{"formula": "rhombohedral BaBiO3", "sg": "R-3", "case": "Co substituting for Bi (site 2 of 2), 1 in 6", "xc": "r²SCAN+rVV10", "remark": "doubtful: the moment doesn't fit the electron count, so bands are partly filled on this k-mesh", "total spin magnetic moment of the cell [μB]": 3.059, "largest single-site spin moment (m_max) [μB]": 2.626}
{"formula": "uranyl metaborate (UB2O6)", "case": "substitutional beryllium impurity at the boron site in a sheet, 1/6 substitution", "xc": "PBEsol", "ionization potential [eV]": 7.92}
{"formula": "MgIr3", "sg": "I4/mmm", "case": "neutral Mg vacancy, 32-atom cell, Ir-rich", "xc": "r2SCAN", "energy of formation [eV]": 1.95}
{"formula": "Ba2PtZn3Ga4", "sg": "P-4m2", "case": "Ni substituting for Pt, 1 in 4", "xc": "HSE06", "density of states N(E) averaged over approximately EF ± 0.4 eV [states/eV per atom]": 0.406}